Simulation summary

indium gallium zinc oxide InGaZnO4 (P2/m), complex formed by hafnium on the indium site and a vacant indium site, cation-ordered cell, minimum-energy defect configuration for every charge state by DD-r2SCAN (remark: not checked against measurements) -> relaxation volume (charge -2, Fermi level at the valence band top) -0.1 Å³, relaxation volume (charge -2, Fermi level at the conduction band bottom) -7.4 Å³, slope of the formation energy with tensile biaxial strain in the (001) plane (charge -2, Fermi level at the valence band top) 4 meV/%, slope of the formation energy with tensile strain under uniaxial stress along [100] (charge -2, Fermi level at the valence band top) 11 meV/%
C dangling bond with three Si back bonds near the interface of SiO2 on 4H-SiC{0001} polar faces, 0.8 Å into the 4H-SiC from interface 2, the C face, (000-1), of 4H-SiC against SiO2, total charge 0, reaction: C-H + HCl → C-Cl + H2 by r2SCAN + harmonic transition-state theory (remark: one path at one site in one model; only H's modes are counted, with one too many at the saddle; no tunnelling; not checked against measurements) -> kinetic isotope effect on the forward rate, hydrogen over deuterium (at 125 °C) 1.9, kinetic isotope effect on the forward rate, hydrogen over deuterium (at 400 °C) 1.3, kinetic isotope effect on the reverse rate, hydrogen over deuterium (at 125 °C) 1.0, kinetic isotope effect on the reverse rate, hydrogen over deuterium (at 400 °C) 1.1